First-principles data

Task: estimate the r2SCAN result for K2Mg2PoO6 (space group #12).
Answer: mean net atomic charge of K from Bader analysis 0.85 e, mean net atomic charge of Mg from Bader analysis 1.75 e, mean net atomic charge of Po from Bader analysis 2.92 e and mean net atomic charge of O from Bader analysis -1.36 e

Q: What does r2SCAN+rVV10 give for AuAsO4 (space group #9)?
A: The mean net atomic charge of Au from Bader analysis is 1.29 e, the mean net atomic charge of As from Bader analysis is 2.74 e and the mean net atomic charge of O from Bader analysis is -1.01 e.

Q: What does r2SCAN give for Sr2GaSbO6 (space group I4/m)?
A: The mean net atomic charge of Sr from Bader analysis is 1.63 e, the mean net atomic charge of Ga from Bader analysis is 2.06 e, the mean net atomic charge of Sb from Bader analysis is 3.08 e and the mean net atomic charge of O from Bader analysis is -1.40 e.

Task: estimate the r2SCAN result for Ca3Ga2P4 (space group Pnnm).
Answer: mean net atomic charge of Ca from Bader analysis 1.44 e, mean net atomic charge of Ga from Bader analysis 0.80 e and mean net atomic charge of P from Bader analysis -1.48 e

Task: estimate the r2SCAN+rVV10 result for C6H4ClIO2S (space group P21/c).
Answer: mean net atomic charge of C from Bader analysis -0.07 e, mean net atomic charge of H from Bader analysis 0.10 e, mean net atomic charge of O from Bader analysis -1.34 e, mean net atomic charge of S from Bader analysis 2.76 e, mean net atomic charge of I from Bader analysis 0.22 e and mean net atomic charge of Cl from Bader analysis -0.27 e

Task: estimate the r2SCAN result for Ba2Zn3Al5 (space group #72).
Answer: mean net atomic charge of Ba from Bader analysis 1.16 e, mean net atomic charge of Zn from Bader analysis -0.94 e and mean net atomic charge of Al from Bader analysis 0.10 e

Task: estimate the r2SCAN result for Y3Al2Si4 (space group #12).
Answer: mean net atomic charge of Y from Bader analysis 1.56 e, mean net atomic charge of Al from Bader analysis 1.16 e and mean net atomic charge of Si from Bader analysis -1.75 e

Task: estimate the r2SCAN result for Sc3Au2Zn9 (space group Immm).
Answer: mean net atomic charge of Sc from Bader analysis 1.56 e, mean net atomic charge of Au from Bader analysis -1.08 e and mean net atomic charge of Zn from Bader analysis -0.28 e

Task: estimate the r2SCAN result for Ho2Fe3Si5 (space group P4/mnc).
Answer: mean net atomic charge of Ho from Bader analysis 1.52 e, mean net atomic charge of Fe from Bader analysis -0.41 e and mean net atomic charge of Si from Bader analysis -0.36 e

Q: What does r2SCAN give for HfNiRhZn (space group #216)?
A: The mean net atomic charge of Hf from Bader analysis is 1.66 e, the mean net atomic charge of Ni from Bader analysis is -0.58 e, the mean net atomic charge of Rh from Bader analysis is -1.22 e and the mean net atomic charge of Zn from Bader analysis is 0.14 e.

Q: What does r2SCAN give for Ca2MgPd3Al4 (space group #115)?
A: The mean net atomic charge of Ca from Bader analysis is 1.39 e, the mean net atomic charge of Mg from Bader analysis is 1.46 e, the mean net atomic charge of Pd from Bader analysis is -2.53 e and the mean net atomic charge of Al from Bader analysis is 0.84 e.

Task: estimate the r2SCAN result for La2NiGe3 (space group Pmm2).
Answer: mean net atomic charge of La from Bader analysis 1.49 e, mean net atomic charge of Ni from Bader analysis -0.59 e and mean net atomic charge of Ge from Bader analysis -0.80 e

Task: estimate the r2SCAN+rVV10 result for Cs3Cu2Br5 (space group #62).
Answer: mean net atomic charge of Cs from Bader analysis 0.84 e, mean net atomic charge of Cu from Bader analysis 0.46 e and mean net atomic charge of Br from Bader analysis -0.69 e

Task: estimate the r2SCAN result for Co5Ni (space group Cm).
Answer: mean net atomic charge of Co from Bader analysis 0.03 e and mean net atomic charge of Ni from Bader analysis -0.17 e

Task: estimate the r2SCAN result for Mn2FeAlC (space group #123).
Answer: mean net atomic charge of Mn from Bader analysis 0.43 e, mean net atomic charge of Fe from Bader analysis 0.17 e, mean net atomic charge of Al from Bader analysis 0.57 e and mean net atomic charge of C from Bader analysis -1.61 e

Task: estimate the r2SCAN result for La8PdGe2 (space group #12).
Answer: mean net atomic charge of La from Bader analysis 0.71 e, mean net atomic charge of Pd from Bader analysis -1.91 e and mean net atomic charge of Ge from Bader analysis -1.90 e